With RPBE ΔSCF on r²SCAN+rVV10 geometries, we obtain for a surface Mo atom (bonded to 10 Mo, and to Mo of the adsorbate; level with the adsorbate-free surface's top heavy atom; one of 2 alike) beside reacted MoCl5 (split into ClMo (on Mo) and 4 × Cl (on Mo)) on bare Mo(110) (coverage 0.89 per nm²) (remark: its lab check passed, but had no case like this; other products may be lower) a Mo 3d5/2 core-level binding energy (CLBE, Fermi-level reference, aligned to one measured peak) of 227.51 eV and a Mo 3d5/2 binding energy shift relative to the substrate peak of -0.39 eV.